Calculated properties

We ran HSE06, as a correction to r²SCAN+rVV10 on the (0 1 0) surface plane of ScInTe₃ in Cmc2₁ and found that its IP (HSE06) is 5.32 eV and its HSE06 electron affinity of the most stable surface is 4.31 eV.
When the (112̄0) surface plane of HoAuTeS in P3m1 (atoms: as cut) is calculated with HSE06, with the vacuum from r²SCAN+rVV10 (remark: 4f levels left out), the IP (HSE06) is 4.08 eV and the HSE06 electron affinity is 2.45 eV.
When the (011̄2) surface plane of GdBN₂ in R3̄c is calculated with HSE06, as a correction to r²SCAN+rVV10 (remark: about 1.5 eV more on a face of like energy), the IP (HSE06) is 3.90 eV and the HSE06 electron affinity is 0.61 eV.
When the (1 0 0) surface plane of Tl₂Mn₃F₈ in C2/m is calculated with HSE06, as a correction to r²SCAN+U+rVV10, the IP (HSE06) is 5.39 eV and the HSE06 electron affinity of the most stable surface is 1.15 eV.
We ran HSE06, as a correction to r²SCAN+rVV10 on the (0 1 0) surface plane of CdZn₄Te₄Se in Imm2 and found that its IP (HSE06) is 5.71 eV and its HSE06 electron affinity is 3.68 eV.
When the (0001) surface plane of InNbO₃ in R3̄ is calculated with HSE06, as a correction to r²SCAN+rVV10, the IP (HSE06) is 4.23 eV and the HSE06 electron affinity of the most stable surface is 3.13 eV.
We ran HSE06, as a correction to r²SCAN+rVV10 on the (0 1 0) surface plane of AgZnGaS₃ in Cm and found that its IP (HSE06) is 6.08 eV and its HSE06 electron affinity of the most stable surface is 4.05 eV.
We ran HSE06, with the vacuum from r²SCAN+rVV10 on the (0001) surface plane of KHg(NO₃)Cl₂ in P6₃/mmc and found that its IP (HSE06) is 7.46 eV and its HSE06 electron affinity of the most stable surface is 2.56 eV.
When the (100) surface of LaGeS3 in P21/c is calculated with HSE06, as a correction to r²SCAN+rVV10, the IP (HSE06) is 6.10 eV and the HSE06 electron affinity is 3.25 eV.
When the (101̄1) surface plane of Sr₅V₃O₁₃ in P6₃/m is calculated with HSE06, as a correction to r²SCAN+rVV10 (remark: a learned potential puts a cut that couldn't be used 0.10 J/m² lower), the IP (HSE06) is 7.00 eV and the HSE06 electron affinity of the most stable surface is 3.53 eV.
We ran HSE06, as a correction to r²SCAN+rVV10 on the (100) surface of Ga2Si2O7 in P21/c and found that its IP (HSE06) is 9.94 eV and its HSE06 electron affinity is 4.05 eV.
When the (100) surface of InGa2N3 in Cmc21 is calculated with HSE06, as a correction to r²SCAN+rVV10 (remark: from the mean of two faces 0.6 eV apart; about 0.6 eV more on a face of like energy), the IP (HSE06) is 5.99 eV and the HSE06 electron affinity of the most stable surface is 3.66 eV.
We ran HSE06, as a correction to r²SCAN+rVV10 on the (011̄2) surface plane of HgSnF₆ in R3̄ and found that its IP (HSE06) is 10.85 eV and its HSE06 electron affinity of the most stable surface is 6.32 eV.
When the (0 0 1) surface plane of Cs₂MnF₈ in Pnma is calculated with HSE06, as a correction to r²SCAN+rVV10 (remark: the crystal distorts in a learned potential), the IP (HSE06) is 9.22 eV and the HSE06 electron affinity of the most stable surface is 7.04 eV.
We ran HSE06, as a correction to r²SCAN+rVV10 on the (0001) surface plane of K₃V₃O₈ in P3̄m1 (remark: the crystal distorts in a learned potential) and found that its IP (HSE06) is 5.26 eV and its HSE06 electron affinity of the most stable surface is 2.52 eV.
We ran HSE06, as a correction to r²SCAN+rVV10 on the (1 1 0) surface plane of Zn₄TeSe₃ in I4̄2m (against: ZnSe) and found that its IP (HSE06) is 6.08 eV and its HSE06 electron affinity is 3.79 eV.
When the (112̄0) surface plane of Mn₂CrSbO₆ in R3 is calculated with HSE06, as a correction to r²SCAN+U+rVV10 (remark: from the mean of two faces 0.4 eV apart), the IP (HSE06) is 6.76 eV and the HSE06 electron affinity of the most stable surface is 3.57 eV.
We ran HSE06, as a correction to r²SCAN+rVV10 on the (0 1 0) surface plane of Ba₃HfTa₄O₁₅ in Pc (remark: a learned potential puts a cut that couldn't be used 0.12 J/m² lower) and found that its IP (HSE06) is 6.73 eV and its HSE06 electron affinity is 2.89 eV.
We ran HSE06, as a correction to r²SCAN+rVV10 on the (011̄2) surface plane of cadmium cyanamide in R3̄m and found that its IP (HSE06) is 5.71 eV and its HSE06 electron affinity of the most stable surface is 2.03 eV.
We ran HSE06, as a correction to r²SCAN+U+rVV10 on the (1 2 1) surface plane of perovskite neodymium chromite (remark: 4f levels left out) and found that its IP (HSE06) is 6.53 eV and its HSE06 electron affinity is 2.12 eV.
When the (101̄2) surface plane of SmCrTeO₆ in P3̄1c is calculated with HSE06, as a correction to r²SCAN+U+rVV10 (remark: 4f levels left out), the IP (HSE06) is 7.55 eV and the HSE06 electron affinity of the most stable surface is 3.06 eV.
We ran HSE06, as a correction to r²SCAN+rVV10 on the (0001) surface plane of Cs₂SnAs₂Se₆ in P3̄ and found that its IP (HSE06) is 4.02 eV and its HSE06 electron affinity is 3.04 eV.
We ran HSE06, as a correction to r²SCAN+rVV10 on the (11-20) surface of ZnAlSbTe in R3m and found that its IP (HSE06) is 5.30 eV and its HSE06 electron affinity is 3.14 eV.
We ran HSE06, as a correction to r²SCAN on the (1 1 0) surface plane of bismuth tungstate in Aea2 (atoms: as cut, against: InP) and found that its IP (HSE06) is 6.30 eV and its HSE06 electron affinity is 2.74 eV.
We ran HSE06, as a correction to r²SCAN+rVV10 on the (110) surface of NbFeSb in F-43m and found that its IP (HSE06) is 4.38 eV and its HSE06 electron affinity is 3.12 eV.
When the (3 0 2̄) surface plane of CdIn₄Sb₄Se in Cm is calculated with HSE06, as a correction to r²SCAN+rVV10, the IP (HSE06) is 4.94 eV and the HSE06 electron affinity of the most stable surface is 4.28 eV.
Measurements on GeTe (R3m) find an electron affinity of 4.2 eV (2e+20 carriers per cm³, from Al-Al2O3-GeTe junction, tunnelling). We ran HSE06, as a correction to r²SCAN+rVV10 on the (1 0 0) surface plane of orthorhombic germanium telluride and found that its IP (HSE06) is 4.39 eV and its HSE06 electron affinity of the most stable surface is 3.98 eV.
When the (112̄0) surface plane of Mg₂TeSe in R3m (atoms: as cut) is calculated with HSE06, as a correction to r²SCAN+rVV10, the IP (HSE06) is 5.15 eV and the HSE06 electron affinity is 2.41 eV.
When the (0001) surface plane of Rb₄CdP₂ in R3̄m is calculated with HSE06, as a correction to r²SCAN+rVV10, the IP (HSE06) is 2.62 eV and the HSE06 electron affinity of the most stable surface is 1.29 eV.
We ran HSE06, as a correction to r²SCAN+rVV10 on the (100) surface of K2CdSiS4 in C2 (remark: the crystal distorts in a learned potential) and found that its IP (HSE06) is 6.62 eV and its HSE06 electron affinity is 2.79 eV.
When the (3 1 0) surface plane of orthorhombic bismuth metasilicate in Cmc2₁ is calculated with HSE06, as a correction to r²SCAN+rVV10, the IP (HSE06) is 7.31 eV and the HSE06 electron affinity of the most stable surface is 3.27 eV.
When the (0001) surface plane of TlTbSe₂ in R3̄m is calculated with HSE06, as a correction to r²SCAN+rVV10 (remark: 4f levels left out), the IP (HSE06) is 3.78 eV and the HSE06 electron affinity is 2.04 eV.